Simulation summary

[PBEsol on HSE06 geometries] 4H-SiC (space group P63mc), Cd on Si's site, 4H polytype, charge -1, spin 1/2, on the hexagonal site of Si, about C1 symmetry, nucleus: Cd with 4 C at 2.13 to 2.22 Å, part of the defect, 2.22 Å from the atom with the most spin (remark: the isotropic part lacks core polarization): isotropic hyperfine parameter a(¹¹¹Cd) = 112 MHz, b(¹¹¹Cd) [A∥ = a + 2b] = -68.7 MHz
[DD-PBE0 on HSE06 geometries] gallium(III) phosphide, Mg-for-Ga substitution adjacent to a Cd-for-Ga substitution (Mg_Ga–Cd_Ga), charge -1, spin 1/2, about Cs symmetry, nucleus: Cd with 4 P at 2.48 to 2.52 Å, part of the defect, 2.52 Å from the atom with the most spin (remark: the isotropic part lacks core polarization): isotropic hyperfine parameter a(¹¹¹Cd) = 110 MHz, b(¹¹¹Cd) [A∥ = a + 2b] = -26.3 MHz
[r2SCAN on HSE06 geometries] gallium(III) nitride, Cd-for-Ga substitution adjacent to a Ca-for-Ga substitution (Cd_Ga–Ca_Ga), charge -1, spin 1/2, about Cs symmetry, nucleus: Cd with 4 N at 2.15 to 2.18 Å, part of the defect, 2.18 Å from the atom with the most spin (remark: the isotropic part lacks core polarization): isotropic hyperfine parameter a(¹¹¹Cd) = 191 MHz, b(¹¹¹Cd) [A∥ = a + 2b] = -11.4 MHz